| Compound | Space group | Case | Theory | Remark | Formation energy relative to that of off-center P on Ti's site [eV] |
|---|---|---|---|---|---|
| titanium monosilicide | Pnma, orthorhombic | P on Si's site near Si on Ti's site | GGA-PBEsol | not checked against measurements | -0.18 |